First-principles data

Crystal  Symmetry  System  Method  Remark  Result  expt.
NaCaI3  R-3  -  r2SCAN  -  lattice thermal conductivity along the most conductive direction at 300 K (BTE, r2SCAN) 0.58 W m-1 K-1  -
tetragonal Ag₂GaAlTe₄  I-4, No. 82  temperature: 300  r2SCAN  -  lattice thermal conductivity along the most conductive direction at 300 K (BTE, r2SCAN) 1.68 W m-1 K-1; lattice contribution to the thermal conductivity at 300 K (directional average, single isotope per element, r2SCAN + BTE) 1.67 W m-1 K-1; proportion of heat-carrying phonon scattering due to four-phonon interactions in an r2SCAN BTE calculation at 300 K 23.0 %; r2SCAN BTE mean free path Λ50 at 50% thermal conductivity accumulation at 300 K 71.1 nm; aa component of the lattice thermal conductivity tensor at 300 K (BTE with r2SCAN force constants) 1.68 W m-1 K-1; κL along b at 300 K (r2SCAN, phonon BTE) 1.68 W m-1 K-1  -
rhombohedral ZrTiRu₃RhAlSi  R3m, No. 160  temperature: 300  r2SCAN  without scattering by electrons  lattice thermal conductivity along the most conductive direction at 300 K (BTE, r2SCAN) 15.25 W m-1 K-1; lattice contribution to the thermal conductivity at 300 K (directional average, single isotope per element, r2SCAN + BTE) 16.16 W m-1 K-1; aa component of the lattice thermal conductivity tensor at 300 K (BTE with r2SCAN force constants) 14.83 W m-1 K-1; κL along b at 300 K (r2SCAN, phonon BTE) 14.83 W m-1 K-1; κL,c(300 K) from DFT (r2SCAN) + phonon BTE 15.25 W m-1 K-1  -
ZrSn2O6  P-31m  -  r2SCAN  -  lattice thermal conductivity along the most conductive direction at 300 K (BTE, r2SCAN) 17.68 W m-1 K-1  -
triclinic Cs₃Al₃OSe₄S  P-1, No. 2  -  r2SCAN  -  lattice thermal conductivity along the most conductive direction at 300 K (BTE, r2SCAN) 1.26 W m-1 K-1  -
rhombohedral Sr₄Ga₈Ge₁₅  R3, No. 146  temperature: 300  r2SCAN+rVV10  -  lattice thermal conductivity along the most conductive direction at 300 K (BTE, r2SCAN) 0.55 W m-1 K-1; lattice contribution to the thermal conductivity at 300 K (directional average, single isotope per element, r2SCAN + BTE) 0.51 W m-1 K-1; proportion of heat-carrying phonon scattering due to four-phonon interactions in an r2SCAN BTE calculation at 300 K 15.9 %; r2SCAN BTE mean free path Λ50 at 50% thermal conductivity accumulation at 300 K 3.2 nm; aa component of the lattice thermal conductivity tensor at 300 K (BTE with r2SCAN force constants) 0.49 W m-1 K-1; κL along b at 300 K (r2SCAN, phonon BTE) 0.49 W m-1 K-1  Sr4Ga8Ge15 (type-I clathrate, Pm-3n): thermal conductivity 1 W/(m K) (298 K)
corundum-type Mg4Ta2O9  P-3c1  -  r2SCAN  -  lattice thermal conductivity along the most conductive direction at 300 K (BTE, r2SCAN) 8.43 W m-1 K-1  -
tetragonal BeGeN₂  P-4m2, No. 115  temperature: 300  r2SCAN  -  lattice thermal conductivity along the most conductive direction at 300 K (BTE, r2SCAN) 140.58 W m-1 K-1; lattice contribution to the thermal conductivity at 300 K (directional average, single isotope per element, r2SCAN + BTE) 160.61 W m-1 K-1; proportion of heat-carrying phonon scattering due to four-phonon interactions in an r2SCAN BTE calculation at 300 K 1.6 %; r2SCAN BTE mean free path Λ50 at 50% thermal conductivity accumulation at 300 K 140.7 nm; aa component of the lattice thermal conductivity tensor at 300 K (BTE with r2SCAN force constants) 140.58 W m-1 K-1; κL along b at 300 K (r2SCAN, phonon BTE) 140.58 W m-1 K-1  -
monoclinic CsInSe₂  C2/c, No. 15  temperature: 300  r2SCAN+rVV10  -  lattice thermal conductivity along the most conductive direction at 300 K (BTE, r2SCAN) 0.48 W m-1 K-1; lattice contribution to the thermal conductivity at 300 K (directional average, single isotope per element, r2SCAN + BTE) 0.41 W m-1 K-1; proportion of heat-carrying phonon scattering due to four-phonon interactions in an r2SCAN BTE calculation at 300 K 21.4 %; r2SCAN BTE mean free path Λ50 at 50% thermal conductivity accumulation at 300 K 18.7 nm; aa component of the lattice thermal conductivity tensor at 300 K (BTE with r2SCAN force constants) 0.48 W m-1 K-1; κL along b at 300 K (r2SCAN, phonon BTE) 0.47 W m-1 K-1  -
orthorhombic GaAl₃O₆  Pna2₁, No. 33  -  r2SCAN  -  lattice thermal conductivity along the most conductive direction at 300 K (BTE, r2SCAN) 7.84 W m-1 K-1  -
2H-WS₂  P6₃/mmc, No. 194  -  r2SCAN+rVV10  -  lattice thermal conductivity along the most conductive direction at 300 K (BTE, r2SCAN) 201.21 W m-1 K-1  -
tetragonal La₂Hf₂O₅S₂  I4/mmm, No. 139  temperature: 300  r2SCAN  -  lattice thermal conductivity along the most conductive direction at 300 K (BTE, r2SCAN) 11.91 W m-1 K-1; lattice contribution to the thermal conductivity at 300 K (directional average, single isotope per element, r2SCAN + BTE) 9.54 W m-1 K-1; proportion of heat-carrying phonon scattering due to four-phonon interactions in an r2SCAN BTE calculation at 300 K 5.0 %; r2SCAN BTE mean free path Λ50 at 50% thermal conductivity accumulation at 300 K 65.7 nm; aa component of the lattice thermal conductivity tensor at 300 K (BTE with r2SCAN force constants) 11.91 W m-1 K-1; κL along b at 300 K (r2SCAN, phonon BTE) 11.91 W m-1 K-1  -